[r2SCAN+rVV10] C9H18N4O6 (P1): hydrostatic pressure coefficient of the energy gap = -20.4 meV/GPa, computed volumetric deformation potential of the energy gap = 0.36 eV, computed derivative of the smallest direct gap with respect to ln V = -0.02 eV, bulk modulus −V(∂P/∂V) = 17.8 GPa
[r2SCAN+rVV10] C20H31N8O11V3Zn2 (P1): hydrostatic pressure coefficient of the energy gap = -199 meV/GPa, computed volumetric deformation potential of the energy gap = 3.65 eV, computed derivative of the smallest direct gap with respect to ln V = 3.61 eV, bulk modulus −V(∂P/∂V) = 18.3 GPa